{"compound": "cubic PaInO₃", "space_group": "Pm3̄m", "method": "r2SCAN meta-GGA", "ρ_calc [g cm⁻³]": 7.81, "energy relative to competing phases [meV per atom]": 164, "cohesive energy [eV/atom]": 6.30}
{"compound": "rhombohedral Cu₂LaBa₂Si₂", "space_group": "R3̄m", "method": "r2SCAN+rVV10", "modulus of elasticity in shear [GPa]": 10, "Young modulus [GPa]": 28}
{"compound": "orthorhombic CaBa₂B₂N₄", "space_group": "Cmmm", "method": "r2SCAN+rVV10", "magnetic moment [μ_B/atom]": 0.00}
{"compound": "TiGeSi", "space_group": "Fdd2", "system": "(100) surface", "method": "r2SCAN meta-GGA", "electron work function [eV]": 3.78}
{"compound": "Ge3Si5B20", "space_group": "P1", "system": "(11-2) surface", "method": "r2SCAN meta-GGA", "remark": "may be polar", "E_surf [J m⁻²]": 2.49}
{"compound": "hexagonal Ti₃Cr₂InN₄", "space_group": "P6₃/mmc", "method": "r2SCAN meta-GGA", "magnetic moment [μ_B/atom]": 0.00}
{"compound": "(130)-oriented orthorhombic ZnY surface", "space_group": "Cmcm", "method": "r2SCAN meta-GGA", "E_surf [J m⁻²]": 1.13}
{"compound": "(112̄0)-oriented rhombohedral NiMg₇Ca₂Te₉ surface", "space_group": "R3m", "method": "the study of adsorption in HSE06 (starting from r2SCAN+rVV10's structures)", "H adsorption energy (HSE06) [eV]": -0.82}